DFT results

With HSE06 ΔSCF on r²SCAN geometries, we obtain for the nearest metal to an H on metal at an O vacancy holding one H (charge -1; with two electrons trapped on metals) in reduced-density amorphous InGaZnO4 (ρ = 5.53 g cm⁻³) (remark: not checked against measurements; a learned potential made the glass; some sites may ionize in a larger cell; most sites include a lasting rearrangement of the glass; most sites are probably less stable than at charge +1) a 1σ scatter in ΔEB(Zn 2p) over 5 sites where the atom is Zn of 0.23 eV. Calculations on the reaction Mg* + 2 HCl(g) + TMEDA(g) → Mg vacancy holding 2 H + MgCl2(TMEDA)(g) (TMEDA = tetramethylethylenediamine) at a top Mg atom (originally bonded to 5 O) on clean (100) surface of MgO (surface unit cell of 1.41 nm²) with RPBE//r²SCAN+rVV10 (remark: not checked against measurements) yield an energy change of the overall reaction per etched atom of -0.86 eV.